Q: What does HISS give for a (100)-oriented PbSbO2I surface (space group #63) (8.6 Å thick)?
A: The electron affinity is 4.18 eV.

Task: estimate the r2SCAN meta-GGA result for a (11-20)-oriented Na3LaCl6 surface (space group #148) (7.0 Å thick).
Answer: electron affinity 2.46 eV

Task: estimate the r2SCAN meta-GGA result for a (101)-oriented Hg2SiS4 surface (space group #121) (15.1 Å thick).
Answer: electron affinity 4.64 eV

Task: estimate the HSE06 hybrid DFT result for the (010) surface of YHOS (space group P21/m) (7.7 Å film).
Answer: electron affinity 1.67 eV

Task: estimate the HISS+SOC result for a (11-20)-oriented AgGaTe2 surface (space group #160) (4.4 Å thick).
Answer: electron affinity 3.48 eV

Task: estimate the sX-LDA result for a (001) slab of Li2WO4(IV) (12.5 Å thick).
Answer: electron affinity 3.53 eV

Q: What does WC give for the (100) surface of NaCaClBr2 (space group Cmcm) (4.1 Å film)?
A: The electron affinity is 2.64 eV.

Q: What does r2SCAN meta-GGA give for a (11-20) film of ordered Hg0.5Zn0.5S (≈8-Å-thick layer with the outermost S substituted by Te, indices in the ordered crystal's lattice basis)?
A: The electron affinity is 3.81 eV.

Q: What does r2SCAN meta-GGA give for the (100) surface of matlockite-type BaFCl (space group P4/nmm) (8.7 Å film)?
A: The electron affinity is 0.71 eV.

Q: What does HSE06 hybrid DFT give for a (010)-oriented Si2GeN4 surface (space group #11) (7.4 Å thick)?
A: The electron affinity is 4.33 eV.

Task: estimate the DFT (PBEsol) result for a (010)-oriented CdGa4Bi4S surface (space group #160) (4.4 Å thick).
Answer: electron affinity 3.70 eV

Q: What does MS-B86bl give for a (010)-oriented Hg2Zn3Se4Te surface (space group #160) (6.3 Å thick)?
A: The electron affinity is 4.02 eV.

Q: What does r2SCAN meta-GGA give for a S-on-I substitution (SI) in a sheet of ordered AuBr0.5I0.5 (1/9 substitution) (remark: doubtful)?
A: The electron affinity is 4.98 eV.

Q: What does r2SCAN+D3(BJ)-ATM give for a sheet of HfSnPtSe6 (space group #8) (thickness 1 layer)?
A: The electron affinity is 4.85 eV.

Task: estimate the r2SCAN meta-GGA result for a (100)-oriented ordered Mg0.5Zn0.5Se surface (space group #31) (10.2 Å thick).
Answer: electron affinity 3.35 eV

Q: What does HSE06 hybrid DFT give for a (100)-oriented Sr2CdO3 surface (space group #71) (10.6 Å thick)?
A: The electron affinity is 2.29 eV.